First-principles data

1. Al [Fm-3m], substrate-free layer, 5.07 nm thick, parallel to the (111) plane, 22 monolayers: PBEsol on rescaled r2SCAN geometries (remark: this method missed its lab check on elements' work functions) work function Φ 4.11 eV
2. CHC-covered Co/Si-terminated CoSi2(110), simulation cell of 1.21 nm² in the surface plane: rev-vdW-DF2 (remark: the surface itself rearranges; at best metastable in rev-vdW-DF2) work function Φ at 9.9 nm⁻² 3.59 eV, layer-averaged Bader charge of the adsorbates at a surface density of 9.9 nm⁻² -1.21 e
3. initially clean Mo(110) after adsorption of 4.8 Br atoms per nm², lateral cell area of 0.84 nm²: rev-vdW-DF2//r2SCAN+rVV10 (remark: r2SCAN+rVV10 missed its lab check on level shifts) work function Φ 4.50 eV, work-function difference, modified minus unmodified surface -0.28 eV
4. Pt [Fm-3m], isolated [110] wire in vacuum, 0.98 nm in diameter,, 14 atoms per unit cell: r2SCAN on rescaled PBEsol geometries (remark: this method missed its lab check on elements' work functions) work function Φ 5.54 eV